Compound	Symmetry	Functional	Result
Lu8Ge3RuO20	P1	hybrid DFT (HSE06)	computed Eg^dir 2.81 eV; computed fundamental gap including spin–orbit effects 2.80 eV
Li3CuMgBeAl4Se2S8	P1	hybrid DFT (HSE06)	computed Eg^dir 4.11 eV; computed fundamental gap including spin–orbit effects 4.10 eV
B7AsP6	R3m	hybrid DFT (HSE06)	computed Eg^dir 3.38 eV; computed fundamental gap including spin–orbit effects 1.30 eV
SbB3O6	P63	hybrid DFT (HSE06)	computed Eg^dir 5.27 eV
GaAl4As3P2	P2_1	hybrid DFT (HSE06)	computed Eg^dir 2.52 eV; density 3.52 g/cc; E_hull (compound itself excluded from the hull) 16 meV per atom
cubic CdO2	Pa-3	r2SCANh	computed Eg^dir 2.88 eV; density 6.45 g/cc; E_hull (compound itself excluded from the hull) 185 meV per atom
Rb5Ti4O6F9	P-3m1	hybrid DFT (HSE06)	computed Eg^dir 4.41 eV; computed fundamental gap including spin–orbit effects 4.40 eV; density 4.29 g/cc; E_hull (compound itself excluded from the hull) 50 meV per atom
Sc2WO6	P2/c	hybrid DFT (HSE06)	computed Eg^dir 4.73 eV; computed fundamental gap including spin–orbit effects 4.64 eV
Cu4GeO4	I-4m2	hybrid DFT (HSE06)	computed Eg^dir 2.47 eV; computed fundamental gap including spin–orbit effects 2.04 eV; density 4.25 g/cc; E_hull (compound itself excluded from the hull) 65 meV per atom
Al(PO3NH3)(SO4)	P3	hybrid DFT (HSE06)	computed Eg^dir 8.08 eV
Tl3CrSe3	P2_1/m	hybrid DFT (HSE06)	computed Eg^dir 0.81 eV
KYMnWO6	P2_1	hybrid DFT (HSE06)	computed Eg^dir 3.67 eV; density 5.68 g/cc; E_hull (compound itself excluded from the hull) 33 meV per atom